Computed values

HfTiN [Cmmm, No. 65] was studied in PET-MAD-S 1.6 (machine-learned potential) (remark: without LO-TO splitting), where its maximum zone-center phonon frequency (no LO-TO splitting) equals 600 cm-1.
Within PET-OMat-S (machine-learned potential), CaMoS2Cl [I-4m2, No. 119] (remark: without LO-TO splitting) is found to have a maximum zone-center phonon frequency (no LO-TO splitting) of 392 cm-1.
Within GGA-PBEsol, Nb2AsP [Imm2] (remark: without LO-TO splitting) is found to have a maximum zone-center phonon frequency (no LO-TO splitting) of 378 cm-1.
Within EAM (force field), Ni3Al4 [C2/m, No. 12] (remark: without LO-TO splitting) is found to have a maximum zone-center phonon frequency (no LO-TO splitting) of 374 cm-1.
ordered Sc0.8Al0.2N [C2/m, No. 12] was studied in GGA-PBE (remark: without LO-TO splitting), where its maximum zone-center phonon frequency (no LO-TO splitting) equals 640 cm-1.
Within GGA-PBEsol, TiSiN2O [Cc, No. 9] (remark: without LO-TO splitting) is found to have a maximum zone-center phonon frequency (no LO-TO splitting) of 950 cm-1.
Ga2TeSe [P3m1] was studied in PBE+D3(BJ) (remark: without LO-TO splitting), where its maximum zone-center phonon frequency (no LO-TO splitting) equals 293 cm-1.
Within GGA-PBEsol, Pb2SnSe2Te [Imm2, No. 44] (remark: without LO-TO splitting) is found to have a maximum zone-center phonon frequency (no LO-TO splitting) of 129 cm-1.